TASK on r²SCAN geometries run on Si₃Ge:B (P-4m2, [B] = 7.5×10²⁰ cm⁻³, 2.08% of Si sites), ordered alloy, periodic array of neutral dopants, site beside 4 Si, at the undoped r2SCAN lattice, site symmetry -42m, no spin-orbit coupling (remark: not checked against measurements; another form is close in energy, and other methods may prefer it) finished: valence band maximum relative to the Fermi level = 0.315 eV, Fermi level position below the conduction band minimum = 1.017 eV
RPBE//rev-vdW-DF2 run on the reaction RuH* + H* → Ru* + H2* on Al-terminated RuAl(100) (remark: the saddle is only one stage's, and another may be higher; DFT didn't follow the whole path; the top lies below the separated reactants or products) finished: E_a relative to separately adsorbed reactants = 0.07 eV
r²SCAN ΔSCF on r²SCAN+rVV10 geometries run on amorphous SiO₂ surface with OH at an areal density of 4.1 nm⁻², Hf atom (in C12H14Hf; bonded to 10 C, and to 2 O of the surface) of the adsorbed product of the step O-H* + O-Hf(MeCp)2(OMe)* → (O)2Hf(MeCp)2* + MeOH (earlier: Hf(MeCp)2Me(OMe) binds at O-H and loses Me as CH4), adsorbed at a surface density of 0.69 × 10¹⁴ per cm² (remark: not checked against measurements; one small patch, and a learned potential made the glass; the surface is metastable, as it has a lower form; the product may have lower forms; less sure for a transition metal in a compound) finished: core-level Hf 4f7/2 binding-energy shift (relative to Hf bonded to O and 11 C in gaseous Hf(MeCp)2Me(OMe)) = 1.14 eV, initial-state part of the Hf 4f7/2 shift (relative to Hf bonded to O and 11 C in gaseous Hf(MeCp)2Me(OMe)) = 1.69 eV, final-state (screening) part of the Hf 4f7/2 shift (relative to Hf bonded to O and 11 C in gaseous Hf(MeCp)2Me(OMe)) = -0.55 eV
r²SCAN on r²SCAN+rVV10 geometries run on a free-standing (-111) film of 3 cation layers cut from monoclinic (P21/c) ZrO2, with 4 H2O taken up on each face per 44 Å² cell (remark: the same calculation in r2SCAN+rVV10 missed its lab check) finished: surface formation energy (mean of both faces, relative to the crystal and free H2O at 0 K) = -0.41 J/m^2, binding energy per adsorbed H₂O relative to the pristine film (negative for favorable binding) = -1.076 eV
transition-state theory on HSE06-D3(BJ)//r²SCAN+rVV10 run on Si(100)-(2×1), with one NH2 and one H on each dimer, and every NH2 on the same side of the row, reaction N-H* + ZrCl4 → N-ZrCl3* + HCl (first ligand exchange), 1.18 nm² cell (remark: r2SCAN+rVV10 missed its lab check on barriers; a higher saddle may lie on the way; the products lie above the transition state) finished: log10(k/s⁻¹) from the adsorbed state at 100 °C = -1.7, log10(k/s⁻¹) from the adsorbed state at 200 °C = 1.2, log10(k/s⁻¹) from the adsorbed state at 300 °C = 3.1, log10(k/s⁻¹) from the adsorbed state at 400 °C = 4.4
ωB97M(2) with measured sublimation enthalpies run on reaction 2 Al(CH3)2Cl(g) + 1/3 [CuI]3(g) → Cu(s) + Al(CH3)2I(g) + Al(CH3)Cl2(g) + CH3(g) (remark: the same calculation in ωB97M-V missed its lab check) finished: ΔH(298 K) of reaction = 1.36 eV
RPBE//rev-vdW-DF2 run on Rh₄Al₁₃ in C2/m, no. 12 finished: Δ_fH at T = 298 K within the harmonic approximation = -0.595 eV/atom
HSE06 hybrid DFT run on regular Si-N bond near the interface of Si3N4 on the polar faces of GaN, 1.1 Å into the amorphous Si3N4 from interface 2, the N face, (000-1), of GaN against Si3N4, total charge 0, reaction: Si-N + H2O → Si-OH + H-N (remark: one path at one site in one model; the bonds that change differ from those named; an end point may not be fully relaxed; may include a change elsewhere in the stack; the path dips below its end; not checked against measurements) finished: final-state energy relative to the isolated neutral site and gas-phase H₂O = -0.13 eV
r²SCAN+rVV10 run on ZnO (wurtzite), Mg content 25% of all cation sites, adjacent basal planes filled in turn by Mg, stress-free conditions, Zn₃₆Mg₁₂O₄₈ computational cell, concerted polarization reversal of the whole cell via the layered hexagonal geometry finished: average volume per cation in the transition-state structure = 22.52 Å^3, saddle-point c/a ratio = 1.327, theoretical energy gap (at the transition state) = 1.80 eV
DD-RSH-CAM run on 2H-MoS₂, Zr-for-Mo substitution finished: q_max (stable charge states) = 0.00 e, lowest thermodynamically stable charge state = -2 e
ωB97M-V//ωB97X-D3(BJ) run on gas-phase dissociative ionization e⁻ + BMe2(OCH2CF3) → BMe2 + OCH2CF3⁺ (rearranged) + 2 e⁻ (remark: not checked against measurements) finished: thermochemical threshold at 0 K = 13.73 eV
r²SCAN with a full core hole run on non-crystalline In–Ga–Zn oxide with [In]:[Ga]:[Zn] = 1:1:4, O atom (neighbours Ga at 1.84 Å (which has 3 O), Zn at 1.96 Å (4 O), In at 2.07 Å (6 O); 3.0 Å from the defect) at an O vacancy (charge 0; the missing O was bonded to 1 Ga and 2 Zn; nearest metals Zn at 1.5 Å, Ga at 1.6 Å, Zn at 1.8 Å, Zn at 3.4 Å and In at 3.6 Å), 1 eV broadening applied, energy calibrant: measured ZnO peak (remark: such values missed their lab check; a learned potential made the glass) finished: O K-edge onset energy (σ = 0.25 Mb) = 531.33 eV, O K-edge XAS centroid (528–548 eV) = 538.81 eV, photon energy of the 1st of 3 absorption maxima at the oxygen K edge = 534.3 eV, O K-edge photoabsorption peak location (no. 2 of 3) = 537.2 eV, O K-edge XANES peak position (peak 3 of 3) = 544.1 eV
r²SCAN+rVV10 run on TiC(001)/P4mm-KNbO₃(001)/TiC(001) capacitor under short-circuit boundary conditions, 16 cation planes thick, ending in NbO2 below and KO above, rock-salt TiC strained to fit the film, abrupt single-domain model, polarized away from the top interface, at the interface that the polarization points toward (remark: not checked against measurements; the electrode is strained by up to 8.1%) finished: interlayer spacing between the last cation layer of the film and the first electrode layer = 2.25 Å, corrugation of the electrode plane nearest the film = 0.22 Å, Q_Bader/A of the electrode's nearer half = -0.05 e/nm², average net charge on the film's outermost oxygen atoms from Bader analysis = -1.25 e, greatest out-of-plane protrusion of the film's O atoms past its interfacial cation layer = 0.05 Å
r²SCAN+rVV10 run on isolated slab with 6 metal-atom layers built from bulk P21/c Hf₀.₅Zr₀.₅O₂ in the (010) orientation, layered Hf/Zr ordering, 4 adsorbed H₂O per face, 27 Å² surface cell (remark: not checked against measurements; some molecules are loosely bound and turn easily; sensitive to the arrangement of H) finished: average M–O_3c bond length at the higher-vacuum-level surface = 2.10 Å, average partial charge (Bader) of O with cation coordination number 3 at the higher-vacuum-level termination = -1.31 e, mean bond distance of OH attached to 1 cation on the side with the higher vacuum level = 2.10 Å, mean Bader charge on OH coordinated to 1 cation on the higher-vacuum-level side = -0.68 e, avg. bond length of OH bound to 2 cations (higher-E_vac face) = 2.15 Å, average Bader charge of OH bonded to 2 cations on the surface with the higher vacuum level = -0.68 e
HSE06 on r²SCAN geometries run on InGaZnO₄ (amorphous, low density, 5.53 g/cm³), Zn atom (bonded to 4 O at 1.93 to 2.00 Å), non-defective cell, melt-quench realization 7 (remark: such values missed their lab check; a learned potential made the glass; the sign means little, as η is near 1) finished: C_Q(⁶⁷Zn) = -18.2 MHz
CCSD(T)//ωB97X-D3(BJ) run on the gas-phase dissociative ionization e⁻ + WO2S → WO2 + S⁺ + 2 e⁻ (remark: not checked against measurements) finished: thermochemical threshold at 0 K = 14.64 eV